DFT results

- amorphous Al₂O₃ with a surface F coverage of 7.2 nm⁻², etch step HBr(g) → Br (on 1 Al) + H (on 1 O), with the surface's O-Al and O-Al parted (HBr splitting its H-Br bond, starting over Al and O), A_cell = 1.11 nm²: r²SCAN+rVV10 (remark: one patch of a glass that a learned potential made; the surface is metastable, as it has a lower form) Br-H distance at the transition state (a bond that the reaction breaks) 1.58 Å, lower bound on the transition state's imaginary frequency 446 cm-1